At the r²SCAN level, Hf₂Ta₂C₃ (001) (space group C2/m, No. 12) (5.3 Å slab) shows a density of electronic states g(E) within roughly 0.2 eV on either side of the Fermi level of 0.509 states/eV per atom.
According to MS-PBEl, a (010)-oriented slab of Au₃In₂Sn (thickness ≈ 8 Å, indices referred to the ordered cell, Bi substituted for the outermost In) (remark: doubtful) has a density of electronic states g(E) within roughly 0.2 eV on either side of the Fermi level of 0.346 states/eV per atom.
According to HSE06, U₂Co₂In (space group P4/mbm, No. 127) has a density of electronic states g(E) within roughly 0.2 eV on either side of the Fermi level of 0.510 states/eV per atom.
At the HSE06 level, AuAgIn (001) (space group P4/nmm, No. 129) (8.7 Å slab) shows a density of electronic states g(E) within roughly 0.2 eV on either side of the Fermi level of 0.257 states/eV per atom.
At the GGA-PBEsol level, RuNi₃Al₄ (110) (space group P4/mmm, No. 123) (10.4 Å slab) shows a density of electronic states g(E) within roughly 0.2 eV on either side of the Fermi level of 0.499 states/eV per atom.
At the GGA-PBEsol level, B2 thorium monoantimonide (110) (8.1 Å slab) shows a density of electronic states g(E) within roughly 0.2 eV on either side of the Fermi level of 0.991 states/eV per atom.
At the SOGGA level, Hf₅PtZn₄ (101) (space group P4/mmm, No. 123) (12.9 Å slab) shows a density of electronic states g(E) within roughly 0.2 eV on either side of the Fermi level of 0.747 states/eV per atom.
At the r²SCAN level, MgRh₂In (space group Fm3̄m, No. 225) shows a density of electronic states g(E) within roughly 0.2 eV on either side of the Fermi level of 0.318 states/eV per atom and a ⟨vF⟩ of 7.339 10⁵ m/s.
According to HSE06, Fe₅Co₃Pd₂ (110) (space group P4/mmm, No. 123) (7.7 Å slab) has a density of electronic states g(E) within roughly 0.2 eV on either side of the Fermi level of 0.180 states/eV per atom and a maximum site-projected spin moment of 3.541 μB.
According to GGA-PBEsol, RhCu₂ (0001) (space group P3̄m1, No. 164) (18.8 Å slab) has a density of electronic states g(E) within roughly 0.2 eV on either side of the Fermi level of 0.869 states/eV per atom.
According to r2SCAN+SOC, the (11-20) surface of Nb3V4Sn2 (space group P-3m1) (6.7 Å film) has a density of electronic states g(E) within roughly 0.2 eV on either side of the Fermi level of 1.037 states/eV per atom.
According to HSE06, V₃Mo₂ (112̄0) (space group R3̄m, No. 166) (4.2 Å slab) has a density of electronic states g(E) within roughly 0.2 eV on either side of the Fermi level of 1.144 states/eV per atom.
At the HSE06 level, a (112̄0)-oriented slab of AgZnGa (t ≈ 9 Å, outermost Ag atoms replaced with Cu) (remark: doubtful) shows a density of electronic states g(E) within roughly 0.2 eV on either side of the Fermi level of 0.251 states/eV per atom.
At the TM level, a two-dimensional structure of HfTaS₃Se (space group Pm, No. 6) (3 layers thick) shows a density of electronic states g(E) within roughly 0.2 eV on either side of the Fermi level of 0.383 states/eV per atom.
According to HSE06, Au₃Cu (0001) (space group P6₃/mmc, No. 194) (11.7 Å slab) (remark: doubtful) has a density of electronic states g(E) within roughly 0.2 eV on either side of the Fermi level of 0.252 states/eV per atom.
According to r²SCAN, Ir₈Cu (110) (space group I4/mmm, No. 139) (22.9 Å slab) has a density of electronic states g(E) within roughly 0.2 eV on either side of the Fermi level of 1.149 states/eV per atom.
At the GGA-PBEsol level, RuIrCo₄ (space group Amm2, No. 38) shows a density of electronic states g(E) within roughly 0.2 eV on either side of the Fermi level of 1.056 states/eV per atom, a spin polarisation near the Fermi level of -14.47 %, a Hill-averaged shear modulus GH of 134.2 GPa, a Hill-averaged Young's modulus of 345.8 GPa, a maximum site-projected spin moment of 1.578 μB and a Poisson's ratio (Hill) of 0.288.
According to r2SCAN+rVV10+SOC, a two-dimensional structure of nickel(II) telluride (space group R3m, No. 160) (3 layers thick) has a density of electronic states g(E) within roughly 0.2 eV on either side of the Fermi level of 0.703 states/eV per atom.
At the r²SCAN level, a (001)-oriented slab of Zr₃Sn (t ≈ 10 Å, outermost Sn atoms replaced with Al) shows a density of electronic states g(E) within roughly 0.2 eV on either side of the Fermi level of 1.188 states/eV per atom.
At the r2SCAN+rVV10 level, HfZr₂CN₂ (110) (space group I4/mmm, No. 139) (11.4 Å slab) shows a density of electronic states g(E) within roughly 0.2 eV on either side of the Fermi level of 0.255 states/eV per atom.
At the LDA (VWN) level, L21 ScCu₂Al shows a density of electronic states g(E) within roughly 0.2 eV on either side of the Fermi level of 0.403 states/eV per atom and a ⟨vF⟩ of 5.591 10⁵ m/s.
At the r²SCAN level, Co₄CuAl₅ (space group P4/mmm, No. 123) shows a density of electronic states g(E) within roughly 0.2 eV on either side of the Fermi level of 0.366 states/eV per atom.
According to r²SCAN, the (11-20) surface of Y4RuCu2Zn (space group R-3m) (9.7 Å film) has a density of electronic states g(E) within roughly 0.2 eV on either side of the Fermi level of 0.761 states/eV per atom.
At the GGA-PBEsol level, Pt₂AuAg₃ (0001) (space group P3̄m1, No. 164) (14.1 Å slab) (remark: doubtful) shows a density of electronic states g(E) within roughly 0.2 eV on either side of the Fermi level of 0.381 states/eV per atom.
At the GGA-PBEsol level, NiAuSn₃ (100) (space group P2₁/c, No. 14) (13.1 Å slab) (remark: doubtful) shows a density of electronic states g(E) within roughly 0.2 eV on either side of the Fermi level of 0.473 states/eV per atom.
According to GGA-PBEsol, WTiSiC₃ (112̄0) (space group P3m1, No. 156) (9.5 Å slab) has a density of electronic states g(E) within roughly 0.2 eV on either side of the Fermi level of 0.360 states/eV per atom.
According to r²SCAN, a (110)-oriented slab of Zr₂NbAg (approximately 7 Å thick) has a density of electronic states g(E) within roughly 0.2 eV on either side of the Fermi level of 1.354 states/eV per atom.
At the LDA level, a two-dimensional structure of Fe₂Ga₂S₅ (space group P6₃/mmc, No. 194) (2 layers thick) (remark: not the ground state; doubtful: the cells may differ in a second way, such as a distortion that only some of them made, so their differences needn't come from the stated change) shows a density of electronic states g(E) within roughly 0.2 eV on either side of the Fermi level of 0.956 states/eV per atom.
At the r²SCAN level, Ti₅Rh₄Pd (110) (space group P4/mmm, No. 123) (8.2 Å slab) shows a density of electronic states g(E) within roughly 0.2 eV on either side of the Fermi level of 0.869 states/eV per atom.
According to EV93, a (001) film of ScTiIr (about 8 Å thick (on the ordered crystal's own axes)) has a density of electronic states g(E) within roughly 0.2 eV on either side of the Fermi level of 1.112 states/eV per atom.
According to GGA-PBEsol, Sc₄PdAg₃ (110) (space group P4/mmm, No. 123) (11.8 Å slab) (remark: doubtful: the k-mesh, or the interpolation on it, may be too coarse) has a density of electronic states g(E) within roughly 0.2 eV on either side of the Fermi level of 0.917 states/eV per atom.
According to SOGGA, MgNi₄P₂ (112̄0) (space group R3̄m, No. 166) (9.4 Å slab) has a density of electronic states g(E) within roughly 0.2 eV on either side of the Fermi level of 0.671 states/eV per atom.